Within r2SCAN+rVV10, initially bare amorphous HfO2, after replacing 5.0 O per nm² by S (1.20 nm² cell) (remark: a rebuilt layer, which a real surface needn't reach; from a provisional projection; one patch of a glass that a learned potential made) is found to have a mean ICOHP of the intact back bonds to O before the modification (surface Hf bonded to 1 S of the added atoms) of -4.58 eV and a mean ICOHP of the intact back bonds to O after the modification (surface Hf bonded to 1 S of the added atoms) of -4.60 eV.

An In atom (with a share of the trapped electrons; neighbours O at 2.12, 2.15 and 2.23 Å; nearest metal Ga at 2.72 Å; 3.9 Å from the defect) at an O vacancy holding one H (charge -1; as H on metal; the missing O was bonded to 2 In and 1 Ga; nearest metals Ga at 1.8 Å, In at 2.2 Å, In at 2.5 Å, Ga at 3.2 Å and In at 3.5 Å) in InGaZnO4 in a low-density amorphous state at 5.24 g/cm³ was studied in LAK ΔSCF on r2SCAN geometries (remark: not checked against measurements; a learned potential made the glass; metals trap two of the electrons, and in HSE06 such forms are almost never as stable as charge +1; includes a lasting rearrangement of the glass; without the cell's charged background, about 0.2 eV higher per unit of positive charge), where its core-level In 3d binding-energy shift (relative to its element's mean in the defect-free film) equals -0.31 eV.

the surface step CH3CH* + O* → CH2CH* + OH* on the (110) face of tungsten was studied in r2SCAN+rVV10//rev-vdW-DF2 (remark: the same calculation in rev-vdW-DF2 missed its lab check), where its activation barrier from the separately adsorbed reactants equals 1.48 eV.

Within PBEsol (partly with r2SCAN force constants) + T-matrix and Boltzmann transport, a sulfur dopant on an oxygen site (S_O) in wurtzite beryllia [#186] (neutral, 1e20 defects/cm³) (remark: the same calculation in r2SCAN missed its lab check) is found to have a mean phonon-defect scattering rate from the mass change alone (3 THz) of 0.19 ns⁻¹, a mean phonon-defect scattering rate from the mass change alone (4 THz) of 0.67 ns⁻¹, a mean phonon-defect scattering rate from the mass change alone (6 THz) of 5.1 ns⁻¹, a mean phonon-defect scattering rate from the mass change alone (8 THz) of 31 ns⁻¹, a mean phonon-defect scattering rate from the mass change alone (12 THz) of 38 ns⁻¹ and a mean phonon-defect scattering rate from the mass change alone (16 THz) of 45 ns⁻¹.